DFT results

The (0001) surface of Bi3Se3O [P63/m] (12.1 Å film) was studied in r²SCAN, where its work function equals 3.86 eV.
A neutral P vacancy in Ru3P2 [P-3m1] (30-atom cell, P-rich) was studied in PET-OMAD-S (machine-learned potential), where its defect formation energy equals 4.04 eV.
Y$_{3}$PtIn$_{3}$Sn$_{2}$ [P$\bar{6}$2m, No. 189] was studied in MACE-MPA-0 (machine-learned potential), where its bulk modulus equals 68 GPa.
Within HSE, Te substituting for Br in RbCaBrI2 [P21/m] (1 in 6) is found to have a calculated widest gap near the Fermi level of 2.333 eV, a calculated gap between filled and empty levels of 1.330 eV and a net spin moment of the cell of 1 μB.
Pb$_{3}$SnSe$_{3}$Te(110) surface [P4mm, No. 99] (6.3 Å slab) was studied in PET-OMat-S (machine-learned potential), where its surface energy equals 0.09 J/m².
Within HSE12, the (11-20) surface of SrRuGe3 [P63/mmc] (12.3 Å film) (remark: doubtful: it includes the strain energy of another functional's geometry) is found to have a surface energy of 1.26 J/m².
YZr$_{5}$N$_{6}$(010) surface [C2/m, No. 12] (4.9 Å slab) was studied in MS-PBEl, where its work function equals 2.72 eV.
Within AM05, Cu$_{2}$HgSiTe$_{2}$S$_{2}$ [Fmm2, No. 42] (remark: doubtful: it includes the strain energy of another functional's geometry) is found to have an energy of mixing from Cu2HgSiTe4 and Cu2HgSiS4 in the I-42m structure of 50.01 meV/atom.
Fe4Co4Si3Ge [Pm] was studied in PET-OMat-S (machine-learned potential), where its bulk modulus equals 175 GPa.
MoAlN$_{2}$(11$\bar{2}$0) surface [P3m1, No. 156] (7.5 Å slab) was studied in r2SCAN+SOC, where its density of states within about 0.2 eV of the Fermi level equals 0.154 states/eV per atom.
Within HISS, W$_{3}$AgRh$_{8}$ [P1, No. 1] (long dopant–dopant distance) (remark: doubtful: the average over energy may be far from the value at the Fermi level itself, and can even change the other way) is found to have a density of states within about 0.4 eV of the Fermi level of 0.419 states/eV per atom.
Within HSE, Sn substituting for Ga (site 2 of 3) in Ga2AlSb3 [Pmm2] (1 in 8) (remark: doubtful) is found to have a substitution energy of 1.30 eV.
Within r²SCAN, C substituting for N (next to 1 Al and 3 In) in InAlN2 [R3m] (1 in 16) is found to have a substitution energy of 3.61 eV.
Within GGA-PBEsol, Nb$_{3}$Mo$_{4}$ [R$\bar{3}$, No. 148] is found to have a bulk modulus of 239 GPa.
Within sX-LDA, MgHgI$_{2}$(11$\bar{2}$0) surface [R$\bar{3}$m, No. 166] (12.3 Å slab) is found to have an ionization potential of 4.91 eV.
Ag$_{3}$Pd$_{2}$Sn [C2, No. 5] was studied in AM05 (remark: doubtful: it includes the strain energy of another functional's geometry), where its energy of mixing from Pd5Sn and Ag5Sn in the R32 structure equals -10.94 meV/atom.